First-principles data

When the (110) surface of Li3Au (Fm-3m) (ending in Li3Au over Li3Au) is calculated with r²SCAN, the surface relaxation Δz of the outer Au atoms (relative to the slab center, outward positive) is -0.27 Å.
We ran r²SCAN on an orthorhombic HoNiO₃(121) slab (outermost layer O, subsurface 4 O and Ho) and found that its surface relaxation Δz of the outer O atoms (relative to the slab center, outward positive) is -0.75 Å.